Calculated properties

- monoclinic ZrO2, Sc_{Zr} defect, charge 0, spin 1/2, about C1 symmetry, nucleus: Zr with 7 O at 2.04 to 2.24 Å, 2.17 Å from the atom with the most spin: r²SCAN on HSE06 geometries (remark: a lower, rearranged state exists; the isotropic part lacks core polarization; in a test radical the isotropic part was over 25% off the all-electron value) axial ⁹¹Zr hyperfine coupling b (A∥ = a + 2b) 0.52 MHz